Computed values

At the r2SCAN meta-GGA level, SrRhTeO₆(0001) in P3̄1c, #163 (outermost layer half a plane of Sr, subsurface 3 O) shows an isotropic surface stress f (tensile positive) of -1.0 N/m.
At the r2SCAN meta-GGA level, the (001) surface of InNb3O9 in P21 (ending in 2 O over In, O and O, from the bulk band edges) shows an E_vac − E_CBM of 4.40 eV.
At the r2SCAN+rVV10 with HSE06 band edges level, a Ge vacancy defect in Ge₂S₃ in Pnma, #62 (Wyckoff position 4c at (0.05, 0.25, 0.16), growth conditions giving the defect its lowest formation energy) (remark: further charges may be stable) shows a formation energy at the VBM for charge state 0 of 1.84 eV and a formation energy at the VBM for charge state -2 of 2.89 eV.
According to HSE06 hybrid DFT, interstitial Li in Rb3PdH5 in P4/mbm (remark: further charges may be stable) has a transition level ε(+/0) measured from the VBM of 3.12 eV and a transition level ε(+/0) measured down from the CBM of 0.68 eV.